Calculated properties

crystal; system; method; remark; energy of the transition state less that on the clean surface, both relative to the gas [eV]
surface reaction Ir(hfac)(CO)2* -> Ir(CF3C(O)CC(CF3)O)(CO)2* + H* over the (211) facet of Ir precovered with 4.4 Al per nm²; 1.82 nm² cell, hfac: hexafluoroacetylacetonate; rev-vdW-DF2; "this method missed its lab check on clean surfaces' barriers; the barrier may be too high, as the path starts above the reactants' lowest state; the clean surface's value is doubtful"; -1.46